Simulation summary

At the WC level, PdRuOs4 (Cmme) shows a density of states within about 0.4 eV of the Fermi level of 1.554 states/eV per atom, a largest spin moment on one atom of 0.005 μB and a spin polarisation near the Fermi level of 2.88 %.
At the DFT-LDA level, AlZrHfN3 (P3m1) (at the lattice parameters of HfZrCrN3) shows a density of states within about 0.4 eV of the Fermi level of 0.192 states/eV per atom.
According to PBE+D3(BJ), NbMoW2S8 (P-6m2) (remark: doubtful) has a density of states within about 0.4 eV of the Fermi level of 0.186 states/eV per atom.
According to r²SCAN, VTiSi4 (P2/c) (-2% [100] uniaxial strain) has a density of states within about 0.4 eV of the Fermi level of 0.351 states/eV per atom, an energy relative to the unstrained cell of 4.125 meV/atom and a uniaxial stress, positive in tension of -5.144 GPa.
At the GGA-PBE level, WNb2TaO8 (Cmm2) shows a density of states within about 0.4 eV of the Fermi level of 0.405 states/eV per atom.
According to r2SCAN+rVV10, WSnSe4 (Pmn21) has a density of states within about 0.4 eV of the Fermi level of 0.363 states/eV per atom.
At the r²SCAN level, Pt3NbS4Se4 (P3m1) shows a density of states within about 0.4 eV of the Fermi level of 0.568 states/eV per atom.
According to GGA-PBE, TiMo2C3 (P-6m2) (+4.5% biaxial strain in the (0001) plane) has a density of states within about 0.4 eV of the Fermi level of 0.469 states/eV per atom, an energy relative to the unstrained cell of 74.91 meV/atom and a mean in-plane stress, positive in tension of 24.14 GPa.
At the GGA-PBE level, MoCrO4 (Cmm2) (+2% uniaxial strain along [100], other dimensions held) shows a density of states within about 0.4 eV of the Fermi level of 0.283 states/eV per atom, a largest spin moment on one atom of 2.550 μB, an energy relative to the unstrained cell of 6.627 meV/atom and a uniaxial stress, positive in tension of 10.33 GPa.
According to GGA-PBE, W3VS8 (Pmm2) has a density of states within about 0.4 eV of the Fermi level of 0.234 states/eV per atom.
According to GGA-PBE, Au2CuInSn4 (Pmn21) (at 1.5 GPa) has a density of states within about 0.4 eV of the Fermi level of 0.385 states/eV per atom.
According to rSCAN, NbTa5N6 (P-6) has a density of states within about 0.4 eV of the Fermi level of 0.111 states/eV per atom.
According to GGA-PBEsol, Ta2HfC3 (C2/m) (+3% [010] uniaxial strain) has a density of states within about 0.4 eV of the Fermi level of 0.287 states/eV per atom.
According to vdW-DF2, pyrite-type PtSb2 (Pa-3) has a density of states within about 0.4 eV of the Fermi level of 0.337 states/eV per atom.
According to GGA-PBE, Nb2W2Se7Te (Pm) (-3% equibiaxial strain in (001)) (remark: doubtful: the cell's symmetry or starting geometry may have kept it from a lower structure) has a density of states within about 0.4 eV of the Fermi level of 0.494 states/eV per atom.
At the DFT-LDA level, CdSn5O6 (P4mm) (at the lattice parameters of Sn5ZnO6) shows a density of states within about 0.4 eV of the Fermi level of 0.168 states/eV per atom.
At the PBEsol+SOC level, Mo2WTaSi8 (Pmmm) (+1.5% equibiaxial strain in (100)) shows a density of states within about 0.4 eV of the Fermi level of 0.221 states/eV per atom.
At the r²SCAN level, VMnLiF6 (P42nm) (-0.75% equibiaxial strain in (110)) shows a density of states within about 0.4 eV of the Fermi level of 0.263 states/eV per atom, a spin polarisation near the Fermi level of 100 %, a largest spin moment on one atom of 4.585 μB, an energy relative to the unstrained cell of -9.621 meV/atom and a mean in-plane stress, positive in tension of -1.594 GPa.
According to revPBE, Cu3O2Se (P-6m2) (at 5 GPa) has a density of states within about 0.4 eV of the Fermi level of 0.506 states/eV per atom.
According to GGA-PBEsol, IrRu6 (P-3m1) has a density of states within about 0.4 eV of the Fermi level of 0.823 states/eV per atom.
At the WC level, MoReS3Se (P-6m2) (+2% biaxial strain in the (0001) plane) shows a density of states within about 0.4 eV of the Fermi level of 0.464 states/eV per atom.
According to GGA-PBEsol, BiBa4AsSb2O12 (I4/mmm) (+1% [001] uniaxial strain) has a density of states within about 0.4 eV of the Fermi level of 0.073 states/eV per atom, an energy relative to the unstrained cell of 0.749 meV/atom and a uniaxial stress, positive in tension of 1.802 GPa.
According to r²SCAN, Nb5TiC3N3 (Cm) (-2.4% (010) biaxial strain, out-of-plane dimension fixed) has a density of states within about 0.4 eV of the Fermi level of 0.358 states/eV per atom.
According to rev-vdW-DF2, Re2SeTe3 (Imm2) has a density of states within about 0.4 eV of the Fermi level of 0.564 states/eV per atom.